Q: What does optB88-vdW give for ordered Na2Se0.25S0.75 (#221) (remark: doubtful)?
A: The hole effective mass (harmonic mean over directions) is 0.924 m₀.

Q: What does MGGAC give for Cs4OBrI (I4mm) (remark: doubtful)?
A: The hole effective mass (harmonic mean over directions) is 1.201 m₀.

Q: What does r²SCAN give for CuHg2AlTe4 (copper mercury aluminum telluride) (#8)?
A: The hole effective mass (harmonic mean over directions) is 0.133 m₀.

Q: What does r²SCAN give for Li2MgCl4 (lithium magnesium chloride) (#65) (remark: doubtful)?
A: The hole effective mass (harmonic mean over directions) is 1.556 m₀.

Q: What does OFR2 give for CsK2TlCl4 (P2/m)?
A: The hole effective mass (harmonic mean over directions) is 1.725 m₀.

Q: What does vdW-DF2 give for PbSn4S5 (lead tin sulfide) (#166) (remark: doubtful: the gap is so narrow that the bands may be inverted)?
A: The hole effective mass (harmonic mean over directions) is 0.109 m₀.

Q: What does r2SCAN+D3(BJ) give for Sn3HfS4Se4 (#156) (remark: doubtful)?
A: The hole effective mass (harmonic mean over directions) is 0.568 m₀.

Q: What does optB86b-vdW give for Ca3SeSiC2 (Cmmm) (remark: doubtful)?
A: The hole effective mass (harmonic mean over directions) is 0.755 m₀.

Q: What does r2SCAN+D4 give for MgZn2Cd4O7 (magnesium zinc cadmium oxide) (#44)?
A: The hole effective mass (harmonic mean over directions) is 0.414 m₀.

Q: What does r2SCAN+rVV10 give for ordered CsNa0.5Li0.5MnTe2 (#21) (remark: not the ground state)?
A: The hole effective mass (harmonic mean over directions) is 0.539 m₀, the maximum atom-resolved spin moment is 4.590 Bohr magnetons and the enthalpy of mixing ΔH_mix from the I-4m2 end members CsLiMnTe2 and CsNaMnTe2 is -2.949 meV per atom.

Task: estimate the PBEsol+D3(BJ) result for RbBeCl3 (rubidium beryllium chloride) (#36).
Answer: hole effective mass (harmonic mean over directions) 1.956 m₀

Q: What does LDA give for Ga6P3Sb2As (Cm) (remark: doubtful: the gap is so narrow that the bands may be inverted)?
A: The hole effective mass (harmonic mean over directions) is 0.121 m₀.